Calculated properties

r²SCAN+rVV10 gives an O atom (in a molecule with no bond to the surface; bonded to C; accepting 2 H bonds from O) of intact adsorbed tBuCOOH on hydroxyl-covered (0001) face of alpha-Al₂O₃ bearing 15.3 bridged OH groups per square nanometre (coverage 0.73 per nm²) an internuclear distance of the oxygen-carbon bond of 1.23 angstrom, a minimum H-to-acceptor distance in H-bonds accepted from oxygen donors of 1.84 angstrom and a vertical offset Δz from the highest non-H atom of the pre-adsorption surface of 2.6 angstrom.
LAK on r²SCAN geometries predicts that an O atom (neighbours Ga at 1.81 Å (which has 4 O), Zn at 1.88 Å (4 O), Ga at 1.88 Å (3 O); 2.51 Å from the defect) at an O vacancy with one H 3.0 Å away (charge 0; as H on metal; the missing O was bonded to 2 Ga and 2 Zn; the metals nearest to the vacant site are Ga at 1.9 Å, Zn at 2.1 Å, Ga at 2.1 Å, Zn at 3.2 Å and Ga at 3.2 Å) in amorphous gallium-zinc oxide (2:1 Ga:Zn) (remark: not checked against measurements; a learned potential made the glass; this form is never the stable one in HSE06) has a ¹⁷O isotropic hfcc of -23.8 MHz, a ¹⁷O hyperfine tensor eigenvalue closest to zero of -16.8 MHz, a ¹⁷O hyperfine principal value (intermediate in magnitude) of -17.0 MHz and a principal ¹⁷O hyperfine coupling constant of largest magnitude of -37.6 MHz.
HSE06 on r²SCAN+rVV10 geometries gives GaN with dual cation substitution by Li (2.08%) and Ti (4.17%) in the layered-hexagonal (h-BN-type) phase, layers held planar (stress-free, one quasi-random Ga45Ti2LiN48 cell) (remark: not checked against measurements) a relative energy with respect to the wurtzite phase of 420.8 meV per formula unit.
r²SCAN ΔSCF on r²SCAN+rVV10 geometries gives a Sn atom (in C6H18N3Sn; bonded to 3 N, and to 2 N of the surface) of the adsorbed product of the step N-H* + Sn(NMe2)4 → N-Sn(NMe2)3* + HNMe2 on AlN(10-10), with one NH2 on each top Al and one H on each top N (coverage 1.08 per nm²) (remark: its lab check passed, but had no case like this; its calibration, in a metal, may not carry over; the product may have lower forms) a binding energy E_b of the tin 3d5/2 level with respect to the vacuum level of the surface without adsorbates (calibrated to one measured line) of 489.79 eV.
ωB97M-V/SMD//B3LYP-D4 predicts that the Si-N bond-breaking reaction in wet etching of silicon nitride (modeled as a Si(NHSiH₃)(NH₂)₂-NH₂ cluster) by aqueous OH⁻ with N(CH₃)₄⁺ (3 further explicit waters, etchant at 1 mol/L, its parts already together, associative path) (remark: this method missed its lab check; in ωB97M-V/SMD it lies below a neighboring minimum, so is no barrier from that side) has a Gibbs free energy change from the isolated reactants to the second transition state (hydrogen transfer) at 25 °C of 33.4 kJ/mol and a ΔG‡ for Si-N bond cleavage via TS3 measured from the separated reactants at 25 °C of 16.0 kJ/mol.
r²SCAN+rVV10 gives one In atom on free-standing pristine monolayer 1H-MoS2, at 2% biaxial tension (where it lands) (remark: this method missed its lab check) a distance from the sheet's mid-plane of 3.69 angstrom.
DFT (r2SCAN) predicts that an O atom (bonded to 1 Ga and 2 Zn; 3.32 Å from the defect) at an O vacancy (charge 0; the missing O was bonded to 2 In, 1 Ga and 1 Zn; nearest metals Ga at 1.5 Å, In at 2.1 Å, In at 2.6 Å, Zn at 2.9 Å and Zn at 3.0 Å) in amorphous In-Ga-Zn oxide (In:Ga:Zn = 3:2:1) (remark: such values missed their lab check; a learned potential made the glass) has a ¹⁷O C_Q of 5.02 MHz and a quadrupolar asymmetry of 0.43.
HISS predicts that interstitial O near the interface of SiO2 on the polar faces of 4H-SiC (model 3) (5.6 Å into the 4H-SiC from interface 1, the Si face, (0001), of 4H-SiC against SiO2, bonded to 1 C + 2 Si at charge +2, bonded to 4 Si at charge -2) (remark: one site in one model; shallow levels aren't counted; its depth differs with its charge) has a lowest-formation-energy charge state with the Fermi level at the valence band edge of 4H-SiC of 1 e and a stable charge q for a Fermi energy at the 4H-SiC conduction-band edge of -2 e.
r²SCAN+rVV10//rev-vdW-DF2 predicts that the elementary step AlH₃I* → AlH₂I* + H* on the Al/Cu-terminated θ-CuAl₂(101) surface (remark: this method puts whole depositions too far uphill) has a reaction energy E_rxn, non-interacting separate adsorbates of -0.34 eV.
hybrid DFT (HSE06) predicts that the Ti–N complex (Ti_Mg–N_O) in magnesium oxide (charge +2, spin 1/2, about C2v symmetry, nucleus: Ti with 5 O at 1.98 to 2.01 Å and 1 N at 2.00 Å, part of the defect, 2.0 Å from the atom with the most spin) (remark: transition-metal guests' couplings missed their lab check) has an A_iso(⁴⁷Ti) of 4.93 MHz and a ⁴⁷Ti anisotropic hyperfine coupling b (A∥ = a + 2b) of -0.19 MHz.
PBEsol on HSE06 geometries predicts that an As dangling bond (backed by two Ga and one As) (charge -1; 0.7 Å into the GaAs from the interface; nearest its centre are As at 0.0 Å, As at 2.5 Å and Ga at 2.5 Å) in a stack of Al2O3 on As-terminated GaAs(001) (remark: atoms' shifts narrowly missed their lab check; one small model of the interface) has an Al 2p ΔBE due to the defect (initial state, single atom, r = 4.1 Å from the defect centre) of -0.40 eV and an Al 2p ΔBE due to the defect (initial state, single atom, r = 4.2 Å from the defect centre) of -0.34 eV.
r²SCAN+rVV10 gives the etch step *GaF + HF(g) → *GaF-F + H (on 1 As) (HF splitting its H-F bond; once the site has reacted with 1 HF) on bare GaAs(110) slab (1.35 nm² cell) (remark: other bonds change too; the product isn't quite the equation's) a ZPE correction to ΔE_rxn (product relative to separated reactants) of -0.01 eV.
HSE06 ΔSCF on r²SCAN geometries predicts that an O atom (of a hydroxyl; neighbours Zn at 1.91 Å (which has 5 O), In at 2.15 Å (6 O), In at 2.59 Å (6 O); H at 0.999 Å; 1.0 Å from the defect) at interstitial H (charge -1; as a hydroxyl; nearest metals Zn at 2.3 Å, In at 2.4 Å, In at 2.5 Å, In at 3.0 Å and In at 3.2 Å) in amorphous oxide with a metal composition of In:Ga:Zn = 3:1:1 (remark: a learned potential made the glass; it may ionize in a larger cell; metals trap two of the electrons, and in HSE06 such forms are almost never as stable as charge +1; without the cell's charged background, about 0.2 eV higher per unit of positive charge) has a ΔBE(O 1s) relative to the O mean in the defect-free film of 0.74 eV.
r²SCAN molecular dynamics predicts that the nitrogen recoil atom in hexagonal gallium nitride in P6₃mc, no. 186 (wurtzite structure, bonded to 4 Ga, 192-atom cell at 0 K, kicked along [-0.37 1 -0.63 0.32], 20° from pointing at a bonded neighbour, on a line that passes 0.7 Å from the Ga atom 1.8 Å ahead) (remark: not checked against measurements) has a stored defect energy after relaxation (29.7 eV PKA) of 7.48 eV.
rev-vdW-DF2 predicts that the reaction WH2Cp2(g) + 1/4 CH3CH(CH3)OH(g) → W(s) + 7/2 CH3CCH(g) + 1/4 CO(g) (remark: this method missed its lab check, putting depositions too far uphill) has a ΔE_elec of reaction of 4.90 eV, a free energy change of the reaction at 200 °C, 1 bar of each gas of 2.37 eV, a free energy change of the reaction at 300 °C, 1 bar of each gas of 1.87 eV and a free energy change of the reaction at 400 °C, 1 bar of each gas of 1.37 eV.
hybrid DFT (HSE06) predicts that W replacing Hf in o-hafnia in Pca2₁, no. 29 (net spin 2 μB at charge 0 and 3 μB at charge -1) has a charge-state transition level (0/-1) referenced to the VBM of 4.85 eV and a charge-state transition level (0/-1) under the CBM of 1.24 eV.
PBEsol on r²SCAN geometries predicts that Pd on B's site in TaB2 in P6/mmm (remark: not checked against measurements) has a defect formation energy of dissolved Pd, chemical potentials fixed by bulk Pd and bulk B of 2.02 eV.
hybrid DFT (HSE06) gives C substituting for O, with H added, near the a-Al₂O₃/a-InGaZnO₄ interface (3.5 Å into the amorphous InGaZnO4 from interface 2) (remark: one site in one model) a total spin magnetization in charge state +3 of 0.00 Bohr magnetons.
PBEsol on rescaled r²SCAN geometries gives an additional H atom in a-Ta₇₅Si₂₅ (mean over cells, without zero-point energy) (remark: the same calculation in r2SCAN missed its lab check on diffusion barriers; for H in metallic glasses such barriers are mostly above the measured ones; a learned potential made the glass) a per-atom activation energy of the permeation coefficient with H₂ gas as the reference state of -0.02 eV and an E_a,diff of 0.59 eV.
r²SCAN ΔSCF on r²SCAN+rVV10 geometries gives a surface Si atom (bonded to H and 2 Si; level with the adsorbate-free surface's top heavy atom) beside intact adsorbed OH on Si(100)-(2×1):H with H–Si–Si–H dimers (coverage 0.85 per nm²) (remark: its lab check passed, but had no case like this; a bond of the surface opens) a binding energy E_b of the silicon 2p3/2 level with respect to the vacuum level of the surface without adsorbates (calibrated to one measured line) of 104.06 eV, a XPS chemical shift of Si 2p3/2 from the substrate component of 0.21 eV, a Si 2p3/2 BE shift from the substrate line (initial-state part only) of 0.08 eV and a final-state relaxation term in BE(Si 2p3/2) − BE(substrate Si 2p3/2) of 0.13 eV.
HSE06 on r²SCAN geometries predicts that an O atom (bonded to 1 In and 2 Ga at 1.85 to 2.21 Å) in amorphous oxide with a metal composition of In:Ga:Zn = 1:4:1 (defect-free, quenched sample 7) (remark: such values missed their lab check; a learned potential made the glass) has a ¹⁷O C_Q of 5.58 MHz.
DFT (r2SCAN) gives Bi-doped InSb (F-43m, 9.0×10²⁰ cm⁻³, 6.25% of Sb sites substituted) (periodic array of neutral dopants, at the undoped r2SCAN+rVV10 lattice, no spin-orbit coupling) (remark: not checked against measurements) a conduction band velocity renormalization v/v_undoped at the nominal Fermi level for one electron per dopant (corrected for Brillouin-zone folding) of 1.01, an unfolded CB spectral weight at E_F assuming 1 e⁻ per dopant of 98 %, a Bi-derived fraction of the conduction band (CB) at the nominal Fermi level for one electron per impurity of 2.9 % and a contribution of the replaced host atom to the conduction band before doping, at the Fermi level for one electron per dopant of 2.9 %.
RPBE on r²SCAN geometries gives Mg replacing Mo in tetragonal molybdenum disilicide in I4/mmm, no. 139 (rich limits set by the pure elements or spontaneous vacancies, ignoring other compounds) (remark: not checked against measurements; may not be converged with the cell's size) a Mg impurity formation energy in the Mo-rich limit, referenced to bulk Mg of 3.28 eV and a Mg impurity formation energy in the Si-rich limit, referenced to bulk Mg of 1.90 eV.
hybrid DFT (HSE06) predicts that F at an O vacancy near the interface of SiO₂ with relaxed Si₀.₂₅Ge₀.₇₅(001) (0.0 Å into the amorphous SiO2 from interface 1) (remark: one site in one model) has a total spin magnetization in charge state +1 of 0.00 Bohr magnetons, a shortest bond distance from the F atom, to a neighbouring Si, charge state +1 of 1.737 angstrom and an IAO partial charge on F (charge state +1) of -0.47 e.
r²SCAN+rVV10 gives Al-doped t-ZrO₂ (P42/nmc, 12.5% cation substitution, 3.12% of O sites vacant for charge compensation, dopants filling successive cation planes normal to the polar-phase c axis) (stress-free, Zr28Al4O62 cell) a volume per cation of 33.04 Å3.
hybrid DFT (HSE06) gives the Al–Al complex (Al_B–Al_B) in hexagonal boron nitride (at the measured lattice, charge +1, spin 1/2, about C2 symmetry, nucleus: B with 3 N at 1.43 to 1.47 Å, 3.89 Å from the atom with the most spin, mean of 2 alike) (remark: in a test radical the isotropic part was over 25% off the all-electron value) an isotropic ¹¹B hyperfine coupling constant of 2.08 MHz and an A_dip(¹¹B) (A∥ = A_iso + 2A_dip) of 1.42 MHz.
r²SCAN+rVV10 on rescaled rev-vdW-DF2 geometries gives migration of the O atom deeper into PtSi at its Si-terminated (011) surface (axes b < a < c, 1.3 O atoms/nm², from its most stable site on the surface to that up to 2.37 Å deep) (remark: not checked against measurements; metastable, as a structure with a displaced host atom lies lower; the saddle leads to a state with a displaced host atom) an E_a (overall, without ZPE) of 2.75 eV.
PBEsol ΔSCF on r²SCAN+rVV10 geometries predicts that an F atom (bonded to C; one of 2 alike) of intact adsorbed CF3 on pristine (001) facet of C54-type TiSi₂ (coverage 0.64 per nm²) (remark: its lab check passed, but had no case like this; the thin slab distorts; the surface is metastable, as it has a lower form) has a F 1s core-level binding energy (CLBE, Fermi-level reference, aligned to one measured peak) of 687.97 eV.
ωB97X-V gives the saddle point for the gas-phase ReCl₅ + HI → ReCl₄I + HCl protonolysis reaction (triplet path) an absolute value of the imaginary frequency of 696 cm^-1, a sum of Hirshfeld charges on the atoms of the first reactant of -0.06 e and a net spin population on the first reactant fragment of 1.99.
G0W0@ωB97X-D3(BJ)//ωB97X-D3(BJ) predicts that gaseous GeF2Cl (name: chlorodifluorogermyl radical) (remark: not checked against measurements) has a binding energy of the occupied level numbered 13 from the HOMO, degenerate sets counted once of 19.2 eV, a binding energy of the occupied level numbered 14 from the HOMO, degenerate sets counted once of 19.7 eV, a binding energy of the occupied level numbered 15 from the HOMO, degenerate sets counted once of 26.1 eV, a binding energy of the occupied level numbered 16 from the HOMO, degenerate sets counted once of 36.6 eV and a binding energy of the occupied level numbered 17 from the HOMO, degenerate sets counted once of 37.2 eV.
r²SCAN+rVV10 gives a short-circuited metal-ferroelectric-metal capacitor of P4mm PbTiO₃(001) with RuO₂-terminated SrRuO₃(001) as the metal (17 cation planes thick, ending in PbO, cubic perovskite SrRuO3 strained to fit the film, abrupt single-domain model, with Ca in place of all the outermost cations at its top interface, polarized toward the top interface, at the interface that the polarization points toward) (remark: not checked against measurements) a number of contacts per unit area between film Ca and electrode Ru atoms of 26.6 per nm², a minimum d(Ca–Ru) across the interface (film Ca, electrode Ru) of 3.21 angstrom, a mean separation of film Ca and electrode Ru atoms in contact across the interface of 3.21 angstrom, a number of contacts per unit area between film Ca and electrode Sr atoms of 6.6 per nm², a minimum d(Ca–Sr) across the interface (film Ca, electrode Sr) of 3.76 angstrom and a mean separation of film Ca and electrode Sr atoms in contact across the interface of 3.76 angstrom.
RPBE ΔSCF on r²SCAN+rVV10 geometries predicts that a C atom (in C4H13NSi2; bonded to 3 H and Si; one of 4 alike) of reacted SiMe3(NHSiMe3) (split into C4H13NSi2 (on Ir) and 2 × CH3 (on Ir)) on bare Ir(111) (coverage 0.98 per nm²) (remark: not checked against measurements; other products may be lower; a charge-transfer final state, so the main line may lie higher) has a core-level C 1s binding-energy shift (relative to C bonded to 3 H and Si in gaseous SiMe3(NHSiMe3), after adding the adsorbate-free surface's work function) of -0.13 eV.